Computed values

Within r²SCAN, from the optical spectrum, cubic Ca-Mg-Au compound CaMgAu₄ in F4̄3m, no. 216 is found to have a plasma frequency of the conduction electrons of 5.30 eV.